Simulation summary

| Crystal | System | Theory | Remark | Quadrupole coupling C_Q of ¹⁷O [MHz] |
|---|---|---|---|---|
| InGaZnO4 (amorphous, low density, 5.53 g/cm³) | O atom (bonded to 3 Ga; to 1 In and 3 Ga without the defect; 2.54 Å from the defect) at an O vacancy (charge +2; the missing O was bonded to 2 Ga and 1 Zn; nearest metals Ga at 1.8 Å, Zn at 2.0 Å, Ga at 2.1 Å, Ga at 3.3 Å and Ga at 3.7 Å) | HSE06 on r²SCAN geometries | such values missed their lab check; a learned potential made the glass; the sign means little, as η is near 1 | -5.13 |